formula & space group & case & theory & remark & result & experimental value \\
\hline
MgY2SiO6 & R-3 & V_Mg⁰, pure-element reservoirs, 40-atom supercell & hybrid DFT (HSE06) & doubtful: it includes the strain energy of another functional's geometry & formation enthalpy 9.54 eV & - \\
wurtzite cadmium(II) telluride & - & (10-10) facet, 11.9 Å thick film & r²SCAN+rVV10 & - & electron affinity 3.93 eV & CdTe (cubic, F-43m): electron affinity 4.4 eV \\
Mo3PtSe2S2Te4 & Cm & - & DFT (r2SCAN) & - & theoretical density 7.215 g/cm^3; average nearest-neighbor distance ⟨d_NN⟩ 2.514 Å; lattice parameter a 12.51 Å; b-axis lattice constant 7.246 Å; cell length c 7.452 Å; cell angle beta (conventional cell) 124.1 degrees & - \\
LaC8 & P6/mmm & - & DFT (r2SCAN) & - & mean density of states in a window of roughly ±0.2 eV centred on E_F 0.187 states/eV per atom & - \\
Sc2Co4MgZn & Amm2 & - & optB88-vdW & - & mean density of states in a window of roughly ±0.4 eV centred on E_F 0.889 states/eV per atom & - \\
CdZnPbGeAs4 & I-4 & - & DFT (PBEsol) & - & energy of mixing ΔE_mix (reference states: CdZnGe2As4 and CdZnPb2As4, both in space group I-4) 14.26 meV/atom & - \\
Hf3Zr3GaBi2 & P-62m & - & hybrid DFT (HSE06) & - & enthalpy of formation -0.51 eV atom⁻¹ & - \\
MnRe5Cd2Ge4 & Cmmm & - & optB86b-vdW & not the ground state; doubtful: it includes the strain energy of another functional's geometry & enthalpy of formation 0.37 eV atom⁻¹ & - \\